Calculated properties

We ran MACE-MPA-0 (machine-learned potential) on PdNbSe (P213) and found that its single-crystal elastic constant C11 is 102.6 GPa, its single-crystal elastic constant C12 is 69.91 GPa and its single-crystal elastic constant C44 is -4.90 GPa.
When Cs2LiRhF6 (Fm-3m) is calculated with PET-MAD-S 1.6 (machine-learned potential), the single-crystal elastic constant C11 is 39.88 GPa, the single-crystal elastic constant C12 is 46.83 GPa and the single-crystal elastic constant C44 is 29.90 GPa.
When CuCo2IO6 (R3) is calculated with CHGNet 0.3.0 (machine-learned potential), the single-crystal elastic constant C11 is 210.9 GPa, the single-crystal elastic constant C12 is 144.1 GPa, the single-crystal elastic constant C13 is 105.5 GPa, the single-crystal elastic constant C33 is 157.8 GPa and the single-crystal elastic constant C44 is -23.89 GPa.
When InAl2N2Sb (P3m1) is calculated with PET-OMAD-S (machine-learned potential), the single-crystal elastic constant C11 is 149.8 GPa, the single-crystal elastic constant C12 is 84.47 GPa, the single-crystal elastic constant C13 is 35.71 GPa, the single-crystal elastic constant C33 is 125.1 GPa and the single-crystal elastic constant C44 is -52.26 GPa.
We ran HSE06 hybrid DFT on Os6BSi2 (P-62m) (remark: doubtful: the cell is unstable against strain in DFT) and found that its single-crystal elastic constant C11 is 366.7 GPa, its single-crystal elastic constant C12 is 474.0 GPa, its single-crystal elastic constant C13 is 216.3 GPa, its single-crystal elastic constant C33 is 676.4 GPa and its single-crystal elastic constant C44 is 176.0 GPa.
We ran optB86b-vdW on MgIrLi2 (I4/mmm) and found that its single-crystal elastic constant C11 is 81.76 GPa, its single-crystal elastic constant C12 is 91.85 GPa, its single-crystal elastic constant C13 is 50.58 GPa, its single-crystal elastic constant C33 is 61.39 GPa and its single-crystal elastic constant C44 is 37.94 GPa.
When TiCo2Al (P4/mmm) is calculated with HSE06 hybrid DFT (remark: doubtful: differences from other cells or methods may come from unequal k-meshes, smearings or other settings), the single-crystal elastic constant C11 is 187.1 GPa, the single-crystal elastic constant C12 is 309.4 GPa, the single-crystal elastic constant C13 is 105.7 GPa, the single-crystal elastic constant C33 is 399.3 GPa and the single-crystal elastic constant C44 is 116.0 GPa.
When Pb3In2O5Se (P4/mmm) is calculated with SevenNet-0 (machine-learned potential) (remark: doubtful: the cell is unstable against strain in DFT), the single-crystal elastic constant C11 is 116.3 GPa, the single-crystal elastic constant C12 is 114.3 GPa, the single-crystal elastic constant C13 is 67.13 GPa, the single-crystal elastic constant C33 is 80.24 GPa and the single-crystal elastic constant C44 is -12.46 GPa.
We ran EAM (force field) on Ta3Co2 (I4/mmm) and found that its single-crystal elastic constant C11 is 143.7 GPa, its single-crystal elastic constant C12 is 143.8 GPa, its single-crystal elastic constant C13 is 138.2 GPa, its single-crystal elastic constant C33 is 219.5 GPa and its single-crystal elastic constant C44 is 57.90 GPa.
We ran EAM (force field) on TiCu3 (Fm-3m) and found that its single-crystal elastic constant C11 is 102.3 GPa, its single-crystal elastic constant C12 is 107.1 GPa and its single-crystal elastic constant C44 is 77.94 GPa.
We ran DFT (PBEsol) on NbCu2Co (P4/mmm) (remark: doubtful: the cell is unstable against strain in DFT) and found that its single-crystal elastic constant C11 is 224.5 GPa, its single-crystal elastic constant C12 is 263.1 GPa, its single-crystal elastic constant C13 is 132.4 GPa, its single-crystal elastic constant C33 is 264.2 GPa and its single-crystal elastic constant C44 is 39.47 GPa.
We ran PET-OMat-S (machine-learned potential) on NbMoRuPt (F-43m) and found that its single-crystal elastic constant C11 is 179.9 GPa, its single-crystal elastic constant C12 is 242.6 GPa and its single-crystal elastic constant C44 is 95.98 GPa.
We ran DFT (PBEsol) on CoRu (P-3m1) (remark: doubtful: the cell is unstable against strain in DFT) and found that its single-crystal elastic constant C11 is 375.4 GPa, its single-crystal elastic constant C12 is 221.8 GPa, its single-crystal elastic constant C13 is 126.4 GPa, its single-crystal elastic constant C33 is 507.7 GPa and its single-crystal elastic constant C44 is -2.06 GPa.
We ran PET-OMAD-S (machine-learned potential) on MgCdZnSnS4 (I-4) and found that its single-crystal elastic constant C11 is 75.38 GPa, its single-crystal elastic constant C12 is 56.96 GPa, its single-crystal elastic constant C13 is 49.27 GPa, its single-crystal elastic constant C33 is 51.55 GPa and its single-crystal elastic constant C44 is -4.49 GPa.
When InGa2 (I4/mmm) is calculated with r2SCAN meta-GGA, the single-crystal elastic constant C11 is 50.02 GPa, the single-crystal elastic constant C12 is 56.26 GPa, the single-crystal elastic constant C13 is 50.56 GPa, the single-crystal elastic constant C33 is 46.31 GPa and the single-crystal elastic constant C44 is 2.86 GPa.
When Ru3Ni2Si5 (R-3m) is calculated with PET-OMat-S (machine-learned potential), the single-crystal elastic constant C11 is 262.3 GPa, the single-crystal elastic constant C12 is 193.1 GPa, the single-crystal elastic constant C13 is 174.5 GPa, the single-crystal elastic constant C33 is 278.1 GPa and the single-crystal elastic constant C44 is -5.02 GPa.
When ZnCu2Al3 (P4/mmm) is calculated with SevenNet-0 (machine-learned potential) (remark: doubtful: it relaxed to a cell whose proportions differ from the given one's by over 8%), the single-crystal elastic constant C11 is 87.27 GPa, the single-crystal elastic constant C12 is 105.8 GPa, the single-crystal elastic constant C13 is 90.65 GPa, the single-crystal elastic constant C33 is 129.2 GPa and the single-crystal elastic constant C44 is 30.51 GPa.
We ran EAM (force field) on NiCu (Pm-3m) (remark: doubtful: the cell is unstable against strain in DFT) and found that its single-crystal elastic constant C11 is 90.05 GPa, its single-crystal elastic constant C12 is 122.2 GPa and its single-crystal elastic constant C44 is 84.50 GPa.
We ran SevenNet-l3i5 (machine-learned potential) on GaPbBi2 (Fm-3m) and found that its single-crystal elastic constant C11 is 32.62 GPa, its single-crystal elastic constant C12 is 41.83 GPa and its single-crystal elastic constant C44 is -3.37 GPa.
We ran DFT (PBEsol) on Sc2W (I4/mmm) (remark: doubtful: the cell is unstable against strain in DFT) and found that its single-crystal elastic constant C11 is 65.12 GPa, its single-crystal elastic constant C12 is 117.5 GPa, its single-crystal elastic constant C13 is 70.01 GPa, its single-crystal elastic constant C33 is 74.09 GPa and its single-crystal elastic constant C44 is 38.52 GPa.
When Mn8Cr (I4/mmm) is calculated with PET-OMat-S (machine-learned potential), the single-crystal elastic constant C11 is -11.15 GPa, the single-crystal elastic constant C12 is 221.1 GPa, the single-crystal elastic constant C13 is 88.67 GPa, the single-crystal elastic constant C33 is 120.0 GPa and the single-crystal elastic constant C44 is 112.6 GPa.
When ordered TaNiAl0.5In0.5 (P-4m2) (on the lattice of Ta2Pt2AlIn) is calculated with SevenNet-l3i5 (machine-learned potential), the single-crystal elastic constant C11 is 78.86 GPa, the single-crystal elastic constant C12 is 97.82 GPa, the single-crystal elastic constant C13 is 42.15 GPa, the single-crystal elastic constant C33 is 131.7 GPa and the single-crystal elastic constant C44 is 2.25 GPa.
We ran SevenNet-l3i5 (machine-learned potential) on Co2AgCu2In (P-6m2) and found that its single-crystal elastic constant C11 is 118.5 GPa, its single-crystal elastic constant C12 is 200.0 GPa, its single-crystal elastic constant C13 is 61.85 GPa, its single-crystal elastic constant C33 is 242.7 GPa and its single-crystal elastic constant C44 is 12.42 GPa.
We ran DFT (PBEsol) on ScAsS4 (I-4) (remark: doubtful: the cell is unstable against strain in DFT) and found that its single-crystal elastic constant C11 is 29.52 GPa, its single-crystal elastic constant C12 is 14.24 GPa, its single-crystal elastic constant C13 is 7.56 GPa, its single-crystal elastic constant C33 is 14.88 GPa and its single-crystal elastic constant C44 is 10.68 GPa.
When ZnZr4In5 (P4/mmm) is calculated with PET-OMAD-S (machine-learned potential), the single-crystal elastic constant C11 is 133.6 GPa, the single-crystal elastic constant C12 is 56.56 GPa, the single-crystal elastic constant C13 is 81.77 GPa, the single-crystal elastic constant C33 is 90.71 GPa and the single-crystal elastic constant C44 is -72.55 GPa.
When Lu2PBi (P4/nmm) is calculated with MACE-MPA-0 (machine-learned potential) (remark: doubtful: the cell is unstable against strain in DFT), the single-crystal elastic constant C11 is -77.15 GPa, the single-crystal elastic constant C12 is 178.8 GPa, the single-crystal elastic constant C13 is 22.52 GPa, the single-crystal elastic constant C33 is 107.0 GPa and the single-crystal elastic constant C44 is 12.56 GPa.
We ran r2SCAN meta-GGA on TiIrCoPt (F-43m) (remark: doubtful: the cell is unstable against strain in DFT) and found that its single-crystal elastic constant C11 is 169.6 GPa, its single-crystal elastic constant C12 is 249.0 GPa and its single-crystal elastic constant C44 is 56.44 GPa.
When Ni3AgCu2Sn2 (R3m) is calculated with MACE-MPA-0 (machine-learned potential), the single-crystal elastic constant C11 is 202.8 GPa, the single-crystal elastic constant C12 is 103.3 GPa, the single-crystal elastic constant C13 is 77.77 GPa, the single-crystal elastic constant C33 is 207.0 GPa and the single-crystal elastic constant C44 is 14.28 GPa.
When BiSeO (I4/mmm) is calculated with MACE-MPA-0 (machine-learned potential), the single-crystal elastic constant C11 is 118.2 GPa, the single-crystal elastic constant C12 is 76.70 GPa, the single-crystal elastic constant C13 is 48.30 GPa, the single-crystal elastic constant C33 is 127.0 GPa and the single-crystal elastic constant C44 is -1.80 GPa.
We ran MACE-MPA-0 (machine-learned potential) on RhAgNiAl5 (P3m1) and found that its single-crystal elastic constant C11 is 172.3 GPa, its single-crystal elastic constant C12 is 104.1 GPa, its single-crystal elastic constant C13 is 59.50 GPa, its single-crystal elastic constant C33 is 185.7 GPa and its single-crystal elastic constant C44 is 9.79 GPa.
We ran EAM (force field) on MoCo2Ni (I4/mmm) (remark: doubtful: it relaxed to a cell whose proportions differ from the given one's by over 8%) and found that its single-crystal elastic constant C11 is 112.8 GPa, its single-crystal elastic constant C12 is 195.0 GPa, its single-crystal elastic constant C13 is 137.2 GPa, its single-crystal elastic constant C33 is 195.1 GPa and its single-crystal elastic constant C44 is 85.17 GPa.
We ran PET-OMat-S (machine-learned potential) on TiV5 (P-3m1) and found that its single-crystal elastic constant C11 is 161.4 GPa, its single-crystal elastic constant C12 is 145.9 GPa, its single-crystal elastic constant C13 is 135.0 GPa, its single-crystal elastic constant C33 is 175.7 GPa and its single-crystal elastic constant C44 is 32.04 GPa.